Computed values

| Crystal | Space group | System | Theory | Electron affinity [eV] |
|---|---|---|---|---|
| HgZnSe2 | P63mc | (10-10) surface, 10.8 Å film | hybrid DFT (HSE06) | 4.48 |